Within an independent-particle absorption spectrum (r2SCAN+rVV10, shifted to HSE06's gap), orthorhombic Tl4RaSe7 [#31] (remark: by direct transitions alone, 0.19 eV above the indirect gap) is found to have a photon energy at which the absorption coefficient reaches 1 μm⁻¹ of 1.13 eV. Within r2SCAN with independent particles and HSE06's gap, where absorption reaches 1 per μm, Tl4CdNb2O8 [P-1] is found to have a photon energy at which the absorption coefficient reaches 1 μm⁻¹ of 3.55 eV. Within r2SCAN with independent particles and HSE06's gap, where absorption reaches 1 per μm, CuGeSbTeSe2 [R3m] (remark: by direct transitions alone, 0.16 eV above the indirect gap) is found to have a photon energy at which the absorption coefficient reaches 1 μm⁻¹ of 0.70 eV. orthorhombic Ga2Se3 [Imm2] was studied in r2SCAN with independent particles and HSE06's gap, where absorption reaches 1 per μm (remark: by direct transitions alone, 0.46 eV above the indirect gap), where its photon energy at which the absorption coefficient reaches 1 μm⁻¹ equals 2.13 eV. Within r2SCAN with independent particles and HSE06's gap, where absorption reaches 1 per μm, hexagonal W15Te6Se14S10 [#174] is found to have a photon energy at which the absorption coefficient reaches 1 μm⁻¹ of 1.13 eV. monoclinic Na2FeRhO4 [#10] (gap: HSE06, wavelength: 193, thickness: 500) was studied in r2SCAN+U with independent particles and HSE06's gap, where absorption reaches 1 per μm, where its photon energy at which the absorption coefficient reaches 1 μm⁻¹ equals 2.34 eV. monoclinic YSiBr5 [#11] was studied in r2SCAN with independent particles and HSE06's gap, where absorption reaches 1 per μm, where its photon energy at which the absorption coefficient reaches 1 μm⁻¹ equals 2.55 eV. Within r2SCAN with independent particles and HSE06's gap, where absorption reaches 1 per μm, LiAgTiO3 [C2/m] (gap: HSE06, wavelength: 589, thickness: 500) (remark: by direct transitions alone, 0.06 eV above the indirect gap) is found to have a photon energy at which the absorption coefficient reaches 1 μm⁻¹ of 3.26 eV. Within r2SCAN with independent particles and HSE06's gap, where absorption reaches 1 per μm, monoclinic YSiHBrF3 [#10] is found to have a photon energy at which the absorption coefficient reaches 1 μm⁻¹ of 3.32 eV. Within r2SCAN+rVV10 with independent particles and HSE06's gap, where absorption reaches 1 per μm, LiVS2 [R-3m] (remark: by direct transitions alone, 0.07 eV above the indirect gap) is found to have a photon energy at which the absorption coefficient reaches 1 μm⁻¹ of 1.60 eV. Within r2SCAN+D4 with independent particles and HSE06's gap, where absorption reaches 1 per μm, rhombohedral Ga4Ge3SiSe4 [#166] is found to have a photon energy at which the absorption coefficient reaches 1 μm⁻¹ of 1.36 eV. Dy2S3 [R-3c] was studied in r2SCAN with independent particles and G0W0's gap, where absorption reaches 1 per μm (remark: by direct transitions alone, 0.24 eV above the indirect gap), where its photon energy at which the absorption coefficient reaches 1 μm⁻¹ equals 4.32 eV. Within r2SCAN+rVV10 with independent particles and HSE06's gap, where absorption reaches 1 per μm, triclinic Na2N2O3 [#2] (gap: HSE06, wavelength: 589, thickness: 500) (remark: by direct transitions alone, 0.03 eV above the indirect gap) is found to have a photon energy at which the absorption coefficient reaches 1 μm⁻¹ of 4.24 eV. CaMg2P2 [P-3m1] was studied in r2SCAN with independent particles and G0W0's gap, where absorption reaches 1 per μm (remark: by direct transitions alone, 1.00 eV above the indirect gap), where its photon energy at which the absorption coefficient reaches 1 μm⁻¹ equals 3.62 eV.